Computed values

We ran DFT-LDA on a slab model of the (110) surface of BN (~9 Å thick, outermost B replaced by Ga) and found that its calculated band gap E_g is 0.00 eV.

We ran PBE0@PBE on a free-standing 2D crystal of Zr2Se3S3 (Pm, monoclinic) (1 ML) (remark: doubtful: the step to a band edge, which was taken from another method's bands, may not hold here) and found that its calculated band gap E_g is 2.07 eV.

We ran HSE06 hybrid DFT on a free-standing 2D crystal of AsSbCl3I3 (P3, trigonal) (1 ML) and found that its calculated band gap E_g is 3.79 eV.

When the (110) surface of Cd2ZnTe3 (Cmc21) (4.4 Å film) is calculated with HSE06@PBE, the calculated band gap E_g is 3.17 eV.